{"formula": "(100) tetragonal intermetallic CaAu2GaAl surface", "sg": "I-4m2", "case": "4.1 Å film", "xc": "DFT-r2SCAN", "calculated band gap [eV]": 0.00}
{"formula": "ZnAlPS", "case": "(11-20) film, about 13 Å thick (on the ordered crystal's own axes), with As for the outermost P", "xc": "sX-LDA", "calculated band gap [eV]": 2.15}